DFT results

TASK gives Sn on Ga's site near the interface of amorphous SiO2 on amorphous InGaZnO4 (0.2 Å into the amorphous InGaZnO4 from interface 1) (remark: one site in one model; shallow levels aren't counted) a stable charge across the gap of amorphous InGaZnO4 of 1 e.
r²SCAN predicts that the point defect Li$_{\mathrm{Al}}$ in titanium trialuminide (I4/mmm) (lowest of the nonequivalent sites, elemental-reference or zero-vacancy-energy bounds for the rich limits, equilibrium with other compounds disregarded) (remark: not checked against measurements) has a solution energy (Ti-rich, Li from bulk Li) of 0.66 eV and a solution energy (Al-rich, Li from bulk Li) of 1.24 eV.
optB88-vdW//r2SCAN+rVV10 gives the reaction HfCl4 → HfCl3* + Cl* at a full inhibitor layer of 1-hexene (bound by BuCHCH2 → C6H11* + ½ H2; 3.4 per nm²), less one molecule per cell, on bare W(110) surface (in-plane cell area 1.48 nm²) (remark: not checked against measurements; the inhibitors move aside, over an unknown barrier; the top may be a constrained point on the way into the layer) a transition-state energy (relative to the separated reactants) of -0.49 eV and a shift of the transition-state energy by the inhibitor (inhibited less uninhibited surface, each at its best site) of 1.95 eV.
r2SCAN+rVV10 gives Ge-doped polar orthorhombic Hf$_{0.5}$Zr$_{0.5}$O$_2$ (Pca2₁) with Ge on 18.8% of cation sites (zero stress, single Hf$_{13}$Zr$_{13}$Ge$_6$O$_{64}$ SQS, homogeneous polarization switching via Pbcm, O ions crossing the cation planes) (remark: not checked against measurements; the polar phase is strongly distorted) a switching barrier of 194.5 meV per formula unit, an energy of the reversed state relative to the start, with the dopants left in place of -17.9 meV per formula unit and a spontaneous polarization (half the charge switched along c) of 96.3 μC/cm².
PBEsol gives Sm-doped, O-deficient tetragonal Hf$_{0.5}$Zr$_{0.5}$O$_2$ (P42/nmc) with Sm on 6.25% of cation sites and compensating vacancies on 1.56% of O sites (cell and ions relaxed to zero stress, single Hf$_{15}$Zr$_{15}$Sm$_2$O$_{63}$ SQS cell) (remark: the same calculation in r2SCAN+rVV10 missed its lab check; the tetragonal cell is distorted, and is tetragonal only on average) a mean static permittivity (at fixed strain) of 38.6, a lowest principal static permittivity (at fixed strain) of 23.7, a middle principal static permittivity (at fixed strain) of 41.9 and a highest principal static permittivity (at fixed strain) of 50.3.
collision theory for hard spheres 5 Å across gives the exchange reaction ZnCl$_2$(g) + AlH(CH$_3$)$_2$(g) → ZnHCl(g) + Al(CH$_3$)$_2$Cl(g) (remark: not checked against measurements; no saddle was found, and the real rate may be far lower) a log10 of an upper bound on the rate constant in cm³ molecule⁻¹ s⁻¹ (100 °C, high-pressure limit) of -9.5, a log10 of an upper bound on the rate constant in cm³ molecule⁻¹ s⁻¹ (200 °C, high-pressure limit) of -9.4, a log10 of an upper bound on the rate constant in cm³ molecule⁻¹ s⁻¹ (300 °C, high-pressure limit) of -9.4 and a log10 of an upper bound on the rate constant in cm³ molecule⁻¹ s⁻¹ (400 °C, high-pressure limit) of -9.3.
r2SCAN+rVV10 predicts that a parallel bilayer of HfS2 on H-MoTe2 in AbA BcA stacking (atomic planes listed from the bottom, A/B/C for anions, layers strained to share one in-plane unit cell) (remark: not checked against measurements; rough, as the gap is nearly or fully closed) has an interlayer spacing between the facing atomic planes of 3.277 Å, an electrostatic potential step (vacuum above minus below) of -110.6 mV, an interlayer shear mode of rigid layers of 15.3 cm-1, an interlayer breathing mode of rigid layers of 28.5 cm-1 and an electron transfer from the lower layer to the upper of 3.78 ×10¹² cm⁻².
harmonic transition-state theory on optB88-vdW//rev-vdW-DF2 predicts that the reaction chd* → cyclo[CH2CHCHCHCHCH]* + H* on Si-terminated Mo3Si(110) (chd: 1,3-cyclohexadiene) (remark: the same calculation in rev-vdW-DF2 missed its lab check on barriers) has a log10 of the forward rate constant in s⁻¹ (200 °C) of 4.9, a log10 of the forward rate constant in s⁻¹ (300 °C) of 6.4, a log10 of the forward rate constant in s⁻¹ (400 °C) of 7.3, a log10 of the backward rate constant in s⁻¹ (300 °C, per site at unit coverages) of 8.1 and a log10 of the reaction probability per collision from the gas (300 °C) of -0.3.
optB88-vdW//rev-vdW-DF2 gives the reaction Ni(Cp)* + H* → Ni* + CpH* on Si-terminated NiSi2(111) (remark: this method puts whole depositions too far uphill) a reaction energy (each species adsorbed separately) of -0.08 eV.
PBEsol gives monoclinic (P21/c) HfO2 with In on 3.12% of the cation sites and Ta on 3.12% of the cation sites (stress-free, one quasi-random Hf30InTaO64 cell) (remark: not checked against measurements) a shortest edge of the pseudocubic cell of 5.097 Å, a middle edge of the pseudocubic cell of 5.174 Å and a longest edge of the pseudocubic cell of 5.273 Å.
HSE06 on r2SCAN geometries gives an O atom (bonded to 2 In and 1 Ga; 2.97 Å from the defect) at an O vacancy holding one H (charge -1; as H on metal; the missing O was bonded to 1 In, 1 Ga and 2 Zn; nearest metals Zn at 1.9 Å, Zn at 1.9 Å, In at 2.5 Å, Ga at 2.9 Å and In at 3.4 Å) in amorphous InGaZnO_x (In/Ga/Zn molar ratio 1/1/2) (remark: such values missed their lab check; a learned potential made the glass; it may ionize in a larger cell; metals trap two of the electrons, and in HSE06 such forms are almost never as stable as charge +1; includes a lasting rearrangement of the glass) a quadrupole coupling C_Q of ¹⁷O of 5.28 MHz.
HSE06 gives interstitial N in β-Si3N4 (P63/m) (charge 0, spin 1/2, about Cs symmetry, nucleus: N with 1 N at 1.31 Å and 2 Si at 1.68 to 1.83 Å, part of the defect and with the most spin) a principal ¹⁴N hyperfine value (smallest in size) of -10.1 MHz, a principal ¹⁴N hyperfine value (middle in size) of -10.6 MHz, a principal ¹⁴N hyperfine value (largest in size) of 62.0 MHz and a core-polarization part of the isotropic ¹⁴N hyperfine coupling of -23.4 MHz.
rev-vdW-DF2 gives the Ag_Ru defect 4.3 Å beneath the Al-terminated (100) surface of RuAl a height of Ag above the clean surface's top atoms of -4.28 Å, a displacement of Ag from the lattice site of 0.02 Å, a distance from Ag to the nearest Al of 2.69 Å, a distance from Ag to the nearest Ru of 2.95 Å, a Bader charge of Ag of -0.99 e and a largest displacement of a host atom of 0.12 Å.
r2SCAN+rVV10 gives the etch step *TiCl + *Cl → TiCl2(g) (the Ti is an adatom, and takes Cl from the terrace) on Ti(0001) with its terrace covered by 3.4 Cl per nm² (1.19 nm² slab cell) (remark: not checked against measurements; r2SCAN+rVV10's magnetism here may be an artefact) a reaction energy (to the adsorbed products, before desorption) of 0.00 eV and a reaction energy (to the adsorbed product in its lowest form found) of -0.15 eV.
r2SCAN with spin–orbit coupling + Boltzmann transport with a constant mean free path predicts that TiOsP (P-62m) (relaxed using the r2SCAN functional) (remark: not checked against measurements) has a transverse orbital magnetoresistance Δρ/ρ (averaged over three axes, with field times mean free path at 100 T nm) of 2.0 %, a transverse orbital magnetoresistance Δρ/ρ (averaged over three axes, with field times mean free path at 1000 T nm) of 49 %, a longitudinal orbital magnetoresistance Δρ/ρ (averaged over three axes, with field times mean free path at 100 T nm) of 0.96 % and a longitudinal orbital magnetoresistance Δρ/ρ (averaged over three axes, with field times mean free path at 1000 T nm) of 21 %.
one-shot HSE06 on r2SCAN+rVV10 orbitals and geometries predicts that a vacuum-separated HfO$_2$ (100) slab containing 6 cation planes and constructed from the nonpolar orthorhombic structure (space group Pbcn) (indexed with a = 4.9 Å, b = 5.7 Å, c = 5.2 Å, 1 × (O → 2 F) per 30 Å² surface cell on each side) (remark: not checked against measurements) has a surface energy (mean of both faces, relative to the crystal and free HF and H2O at 0 K) of 0.47 J/m², an energy relative to the bulk monoclinic (P21/c) phase and free HF and H2O at 0 K of 210.9 meV per cation, an energy of the crystal that it was cut from relative to the bulk monoclinic (P21/c) phase of 65.4 meV per cation, an energy change from the bare film (per O replaced by 2 F, taking up HF and giving off H2O, negative if favorable) of -2.740 eV and a change in ionisation energy from the bare film (from the bulk band edge, mean of both faces) of 0.72 eV.